According to r2SCAN+rVV10, monoclinic SbTe in Pm has a formation energy from the elements of -0.08 eV per atom.
According to hybrid DFT (HSE06), monoclinic Pb₃TiO₅ in P2₁ has a formation energy from the elements of -1.77 eV per atom.
At the r2SCAN+rVV10 level, Ca3Pr4C2Br10 in C2/m shows a formation energy from the elements of -1.71 eV per atom.
At the DFT (r2SCAN) level, rhombohedral Pd₁₅As₂ in R-3 shows a formation energy from the elements of -0.16 eV per atom.
According to r2SCAN+U, triclinic mercuric molybdate in P-1 has a formation energy from the elements of -1.45 eV per atom.
According to DFT (r2SCAN), Sc3SiB4 in P-6m2 has a formation energy from the elements of -0.78 eV per atom.
At the DFT (r2SCAN) level, orthorhombic sodium orthotantalate in Pmn2₁ shows a formation energy from the elements of -2.47 eV per atom.
According to HSEsol, rhombohedral KLi₂Sr₄Si₂Cl₃ in R-3m has a formation energy from the elements of -1.26 eV per atom.